- silver nickel iron fluoride Ag₂NiFeF₇ [No. 74]: r2SCAN+U G-modulus 29.5 GPa, Young's modulus (Y) 79.4 GPa, Poisson's ratio ν 0.34, density 5.30 g/cc, bulk modulus under hydrostatic loading 84.1 GPa, A^U 0.23
- zirconium niobium phosphide ZrNbP [No. 62]: DFT (r2SCAN) reflectivity at 450 nm 51 %, reflectivity at 550 nm 55 %, reflectivity at 633 nm 55 %, reflectivity at 650 nm 55 %
- LaY7O12 [I212121]: DFT (r2SCAN) occupation n_5d per La atom 1.2, centroid of the occupied La 5d PDOS (E_VBM = 0) -2.00 eV, occupation n_4f per La atom 0.2, centroid of the occupied La 4f PDOS (E_VBM = 0) -1.03 eV, occupation n_4d per Y atom 1.2, centroid of the occupied Y 4d PDOS (E_VBM = 0) -1.98 eV
- Zr₆As₂O [No. 12]: DFT (r2SCAN) average Bader volume of Zr 18.0 Å^3, average Bader volume of As 23.9 Å^3, average Bader volume of O 10.8 Å^3
- Ca₂Ag₃Zn₄In intermetallic [No. 115]: DFT (r2SCAN) width of the hyperbolic region 0.00 eV, interband ε2 averaged over 800–2500 nm 41
- Y2CBr2 [P-3m1]: r2SCAN+rVV10 mean atomic volume 23.7 Å³ per atom
- barium magnesium germanide BaMgGe₂ [No. 62]: DFT (r2SCAN) CIE 1976 lightness 72, CIE a* 0.00, b* -6, C*ab 6
- AgLa₂GeSe₅ [No. 36]: r2SCAN+rVV10 E_f -1.37 eV/atom